DFT results

According to r²SCAN+rVV10, I4_1/amd LuVO4(110) on a P2_1/m ZrS3(001) substrate has a work of separation W_sep of 0.25 J m-2, a minimum distance across the interface d_min of 2.89 Å and a potential step due to the interface dipole of 0.36 eV.

At the r²SCAN+rVV10 level, Fm-3m VN(100) on a Pnnm OsP2(101) substrate shows a minimum distance across the interface d_min of 2.43 Å and a potential step due to the interface dipole of -1.52 eV.